DFT results

transition-state theory on PBEsol with r2SCAN+rVV10's prefactor run on single W atom adsorbed on Cu(110) (remark: the same calculation in r2SCAN+rVV10 missed its lab check on barriers; the adatom is metastable, as it's lower once it enters or rearranges the surface; functionals disagree on its spin; the prefactor is assumed, and may be tenfold off; only a scale, as the barrier is under 3 kT) finished: per-path rate constant for hopping in the lowest-barrier direction at 250 °C = 3.1e+11 s⁻¹, per-path rate constant for hopping in the lowest-barrier direction at 400 °C = 5.2e+11 s⁻¹
transition-state theory on PBEsol with r2SCAN+rVV10's prefactor run on single Rh adatom on a 1-ML pseudomorphic Rh film on Ru(0001) (remark: not checked against measurements; the added element's arrangement is assumed) finished: per-path rate constant for hopping in the lowest-barrier direction at 25 °C = 2.2e+09 s⁻¹, per-path rate constant for hopping in the lowest-barrier direction at 100 °C = 8.5e+09 s⁻¹, per-path rate constant for hopping in the lowest-barrier direction at 250 °C = 4e+10 s⁻¹, per-path rate constant for hopping in the lowest-barrier direction at 400 °C = 9.6e+10 s⁻¹